First-principles data

When thermal ALD of Ir on Ir(211) from Ir(MeCp)(cod), then O2 (doses: 10 Pa for 2 s then 100 Pa for 10 s, with 5 s purges, cod: 1,5-cyclooctadiene) is calculated with a mean-field microkinetic model on r2SCAN+rVV10//rev-vdW-DF2 (worse than guessing on published processes) (remark: this model missed its lab check; every site acts as a step edge in the model; the precursor already loosens a ligand as it lands; the model has no sink for the precursor's carbon, so any that stays limits growth; self-limited growth), the net Ir gain per ALD cycle at a substrate temperature of 200 °C is 0.91 atoms/nm² and the net Ir gain per ALD cycle at a substrate temperature of 400 °C is 1.5 atoms/nm².